DFT results

Si₄O₅N₂ in non-crystalline form, reaction Si-O + HBr → Si-Br + H-O of one molecule with one Si-O bond, scission of a representative 1.61 Å bond, with 3 O and 1 N around the attacked silicon and 2 Si subtending 149° at the leaving oxygen by r²SCAN+rVV10 (remark: a learned potential made the glass) -> zero-point correction to the energy of the molecule beside the bond before it reacts (relative to the free gas and the empty glass) 0.07 eV
PSG with a cation fraction P/(P + Si) of 1/9 (model Si₃₂P₄O₇₄), reaction P-O + CH3OH → P-OCH3 + H-O of one molecule with one P-O bond, one site chosen for a low-lying TS, bond length 1.59 Å, attacked P neighbors: 4 O, leaving O neighbors: 1 P + 1 Si, P–O–Si angle: 136° by r²SCAN+rVV10 (remark: the glass is a bond-switching model) -> zero-point correction to the energy of the molecule beside the bond before it reacts (relative to the free gas and the empty glass) 0.05 eV, zero-point correction to the reaction energy (from the free gas and the empty glass) 0.08 eV
amorphous SiO₂ network averaging 1/6 OH group per Si atom (model stoichiometry Si₃₆O₇₅H₆), reaction Si-O + CH3OH → Si-OCH3 + H-O of one molecule with one Si-O bond, attack on Si bonded to 4 O, cleaving one 1.61 Å bond to O that bridges 2 Si at 141°, site chosen for low product energy by r²SCAN+rVV10 (remark: the glass is a bond-switching model) -> zero-point correction to the energy of the molecule beside the bond before it reacts (relative to the free gas and the empty glass) 0.09 eV, zero-point correction to the transition-state energy (relative to the free gas and the empty glass) -0.04 eV, zero-point correction to the reaction energy (from the free gas and the empty glass) 0.06 eV
amorphous ZrSiO4, reaction Si-O + NH3 → Si-NH2 + H-O of one molecule with one Si-O bond, at one 1.64 Å bond picked for a low transition state, with the attacked Si bonded to 4 O, and the leaving O to 1 Si and 2 Zr at angles of 100° and 137° to the bond by r²SCAN+rVV10 (remark: a learned potential made the glass; other bonds change too) -> zero-point correction to the energy of the molecule beside the bond before it reacts (relative to the free gas and the empty glass) 0.13 eV, zero-point correction to the transition-state energy (relative to the free gas and the empty glass) 0.01 eV, zero-point correction to the reaction energy (from the free gas and the empty glass) 0.09 eV